crystal	symmetry	system	functional	remark	work function [eV]
VTi2C3(100) slab	I4/mmm	6.0 Å film	DFT-PBEsol	-	3.9
TaSiTe	P4/nmm	sheet, 2 layers	r2SCAN+D3(BJ)	-	4.3
Al2Co3W(101) slab	P4/mmm	10.5 Å film	DFT-r2SCAN	doubtful	4.3
Ta7Cr6	R-3m	(10-11) surface, 8.4 Å film	HSEsol	-	4.1
SnNi2Sb(100) slab	Pmmn	11.9 Å film	DFT-PBEsol	-	4.6
AlMnSi(001) slab	P4/nmm	22.8 Å film	DFT-HSE06	doubtful	4.5
Rh2Pt3	I4/mmm	(001) surface, 9.7 Å film	DFT-HSE06	-	5.8
InWO4(010) slab	P21/c	7.2 Å film	DFT-PBEsol	-	5.4